First-principles data

## tetragonal SrTiO3 (space group I4/mcm), Al on Ti's site next to Nb on Ti's site, charge 0, atom: Nb with 6 O at 1.96 to 1.99 Å, part of the defect
r2SCAN ΔSCF results
remark: such values missed their lab check, which had only other elements
Nb 3d core-level shift with respect to Nb_Ti in the +1 charge state: -0.01 eV
initial-state Nb 3d binding-energy shift with respect to the Nb_Ti defect with charge +1: -0.02 eV
core-hole screening contribution to the Nb 3d binding-energy shift with respect to substitutional Nb_Ti with charge +1: 0.01 eV

## 4H-SiC (space group P63mc), Pt on Si's site, 4H polytype, charge +1, spin 1/2, on the hexagonal site of Si, about Cs symmetry, nucleus: C with 4 Si at 1.87 to 1.89 Å, 4.77 Å from the atom with the most spin, mean of 2 alike
DD-PBE0 on HSE06 geometries results
isotropic ¹³C hyperfine coupling constant: 12.7 MHz
¹³C anisotropic hyperfine parameter b (A∥ = a + 2b): 1.94 MHz
local spin population from Voronoi analysis: 0.019 electrons